First-principles data

Task: estimate the r2SCAN result for monoclinic Fe2As3S [#6].
Answer: electrons per atom (filled shells, Fe 3d) 6.9, band centre from the Fermi level (filled shells, Fe 3d) -1.85 eV, electrons per atom (filled shells, As 4s) 1.7, band centre from the Fermi level (filled shells, As 4s) -11.05 eV, electrons per atom (filled shells, As 4p) 3.4 and band centre from the Fermi level (filled shells, As 4p) -3.63 eV

Task: estimate the r2SCAN result for orthorhombic Ba5Ca4Mg2 [#55].
Answer: electrons per atom (filled shells, Ba 5p) 6.0 and band centre from the Fermi level (filled shells, Ba 5p) -14.51 eV